1. OH-terminated α-cristobalite SiO2(101) with 4.9 single Si-OH groups per nm², band of the O-H stretch of weakly hydrogen-bonded OH bonded to Si (the lower in wavenumber of 2 such; one mode per cell) at the reacting site before the step O-H* + Ir(EtCp)(cod) → O-Ir(cod)* + EtCpH (cod = 1,5-cyclooctadiene), cell area 1.6 nm²: rev-vdW-DF2 (remark: not checked against measurements) out-of-plane IR intensity per cell 17 km/mol
2. amorphous InGaZnO4 with a surface OH density of 6.9 nm⁻², band of the skeletal bend at C bonded to three C and N (mixed with the rock of CH3 bonded to C; the highest in wavenumber of 3 such; one mode per cell) at the reacting site before the step O-H* + O-SiH2(NHtBu)* → (O)2SiH2* + tBuNH2 (earlier: SiH2(NHtBu)2 binds at O-H and loses NHtBu as tBuNH2), cell area 1.2 nm²: DFT (PBEsol) (remark: not checked against measurements; one small patch, and a learned potential made the glass) out-of-plane IR intensity per cell 0.0 km/mol
3. bare p(2x2) Si(100) slab with buckled Si–Si dimers, band of the Si-N stretch of N bonded to two C and Si (mixed with the N-C stretch of CH3 bonded to N; one mode per cell) at the reacting site after the step Hf(NEtMe)4 → Hf(NEtMe)3* + NEtMe*, cell area 1.2 nm²: rev-vdW-DF2 (remark: not checked against measurements; the product may have lower forms) out-of-plane IR intensity per cell 2.8 km/mol
4. (0001)-oriented β-Si3N4 with 6.0 NH2 and 6.0 NH surface species per nm², band of the umbrella of CH3 bonded to C (2 modes per cell) at the reacting site after the step Ru(dmbd)(CO)3 → Ru(dmbd)(CO)2* + CO (dmbd = 2,3-dimethylbutadiene), cell area 1.5 nm²: r2SCAN+rVV10 (remark: not checked against measurements; the product may have lower forms) out-of-plane IR intensity per cell 3.5 km/mol